Computed values

## hexagonal Sc$_3$Si$_5$ [P$\bar{6}$2m]
MACE-MPA-0 (machine-learned potential) results
wavenumber of the lowest-lying optical phonon at the Brillouin zone centre (negative if imaginary): 126.0 cm^-1

## tetragonal Rb$_2$TeBr$_4$ [I4/mmm]
optB88-vdW results
wavenumber of the lowest-lying optical phonon at the Brillouin zone centre (negative if imaginary): 25.37 cm^-1

## tetragonal Ta$_7$Mo [P4/mmm]
DFT (PBEsol) results
wavenumber of the lowest-lying optical phonon at the Brillouin zone centre (negative if imaginary): 101.9 cm^-1
phonon contribution to the basal-plane electrical resistivity at room temperature: 13.46 μΩ-cm
c-axis electron-phonon resistivity at room temperature: 13.51 μΩ-cm
electron-phonon coupling constant λ: 0.795
conduction-electron mean free path at room temperature: 3.950 nm

## monoclinic InSbS$_3$ [C2/m], (100) biaxial strain, ε = +0.5%
HSE06+D3(BJ) results
wavenumber of the lowest-lying optical phonon at the Brillouin zone centre (negative if imaginary): -32.34 cm^-1

## YAlO3 [P21/m]
MACE-MPA-0 (machine-learned potential) results
wavenumber of the lowest-lying optical phonon at the Brillouin zone centre (negative if imaginary): 90.11 cm^-1

## orthorhombic Cu$_2$SnS$_3$ [Imm2]
DFT (r2SCAN) results
wavenumber of the lowest-lying optical phonon at the Brillouin zone centre (negative if imaginary): 65.19 cm^-1
mean phonon thermal conductivity κ$_{ph}$ at a temperature of 300 K: 6.364 W m⁻¹ K⁻¹
mean κ$_{lat}$ of the monoisotopic crystal at room temperature: 6.417 W m⁻¹ K⁻¹
measured: Cu2SnS3 (phase not stated): thermal conductivity 2.8 W/(m K) (sample with excess chalcogen)

## 3R-InSe, [1$\bar{1}$00], [11$\bar{2}$0] shear strain component = +3.38%
vdW-DF2 results
wavenumber of the lowest-lying optical phonon at the Brillouin zone centre (negative if imaginary): 35.58 cm^-1

## tetragonal WCo$_2$Ni [P4/mmm]
PET-OMat-S (machine-learned potential) results
wavenumber of the lowest-lying optical phonon at the Brillouin zone centre (negative if imaginary): 120.6 cm^-1

## VIrNi [P63/mmc]
SevenNet-0 (machine-learned potential) results
wavenumber of the lowest-lying optical phonon at the Brillouin zone centre (negative if imaginary): 50.36 cm^-1

## rhombohedral SrNiLiGa [R3m]
DFT (PBEsol) results
wavenumber of the lowest-lying optical phonon at the Brillouin zone centre (negative if imaginary): 79.75 cm^-1

## cubic VMn$_2$Al [Fm$\bar{3}$m]
DFT (PBEsol) results
remark: doubtful
wavenumber of the lowest-lying optical phonon at the Brillouin zone centre (negative if imaginary): 256.6 cm^-1

## orthorhombic BaCaBeSb$_2$ [Cmc2$_1$]
SevenNet-0 (machine-learned potential) results
wavenumber of the lowest-lying optical phonon at the Brillouin zone centre (negative if imaginary): 45.54 cm^-1

## tetragonal Ag$_2$AuIn [P4/mmm]
DFT (PBEsol) results
wavenumber of the lowest-lying optical phonon at the Brillouin zone centre (negative if imaginary): 76.15 cm^-1
phonon contribution to the basal-plane electrical resistivity at room temperature: 5.659 μΩ-cm
c-axis electron-phonon resistivity at room temperature: 6.464 μΩ-cm
electron-phonon coupling constant λ: 0.344
conduction-electron mean free path at room temperature: 16.16 nm

## Ga2AlAsSb2 [I-4m2]
hybrid DFT (HSE06) results
wavenumber of the lowest-lying optical phonon at the Brillouin zone centre (negative if imaginary): 60.19 cm^-1

## orthorhombic BeSiN2 [Pna21]
HISS results
wavenumber of the lowest-lying optical phonon at the Brillouin zone centre (negative if imaginary): 312.6 cm^-1

## tetragonal Sr$_3$PbSe$_4$ [P4/mmm], +1% equibiaxial strain in (001), other strain components zero
DFT (PBEsol) results
wavenumber of the lowest-lying optical phonon at the Brillouin zone centre (negative if imaginary): 27.76 cm^-1

## tetragonal Hf$_2$PdCu [P4/mmm]
DFT (PBEsol) results
wavenumber of the lowest-lying optical phonon at the Brillouin zone centre (negative if imaginary): 83.63 cm^-1

## monoclinic InAl$_3$P$_2$Sb$_2$ [Cm]
DFT (PBEsol) results
wavenumber of the lowest-lying optical phonon at the Brillouin zone centre (negative if imaginary): 49.29 cm^-1

## hexagonal SrI$_2$ [P$\bar{6}$2m]
DFT (PBEsol) results
wavenumber of the lowest-lying optical phonon at the Brillouin zone centre (negative if imaginary): 30.28 cm^-1
mean clamped-ion dielectric constant: 4.812
static refractive index n(0) averaged over directions: 2.194
double refraction (n$_e$ − n$_o$): -0.026
measured: SrI2 (Pbca): refractive index 2.05 (at 435 nm, Eu-doped scintillator, at emission maximum)

## cubic Sr$_3$SbBr$_3$ [Pm$\bar{3}$m]
DFT (r2SCAN) results
wavenumber of the lowest-lying optical phonon at the Brillouin zone centre (negative if imaginary): 39.72 cm^-1

## Au2SnSb [R-3m]
optB88-vdW results
wavenumber of the lowest-lying optical phonon at the Brillouin zone centre (negative if imaginary): 74.93 cm^-1

## monoclinic B$_2$ClBr$_5$ [Pm], pressurized to 2 GPa
HSE06+D3 results
wavenumber of the lowest-lying optical phonon at the Brillouin zone centre (negative if imaginary): 36.97 cm^-1

## cubic TiFe$_4$Au [F$\bar{4}$3m]
DFT (r2SCAN) results
remark: doubtful
wavenumber of the lowest-lying optical phonon at the Brillouin zone centre (negative if imaginary): 122.6 cm^-1

## trigonal SnSi$_3$ [P3m1], -2% axial strain in the [0001] direction
DFT (PBEsol) results
wavenumber of the lowest-lying optical phonon at the Brillouin zone centre (negative if imaginary): 56.32 cm^-1
mean phonon thermal conductivity κ$_{ph}$ at a temperature of 300 K: 40.47 W m⁻¹ K⁻¹
phonon thermal conductivity perpendicular to the c-axis at room temperature: 48.14 W m⁻¹ K⁻¹
lattice thermal conductivity parallel to c (300 K): 25.14 W m⁻¹ K⁻¹
mean κ$_{lat}$ of the monoisotopic crystal at room temperature: 44.89 W m⁻¹ K⁻¹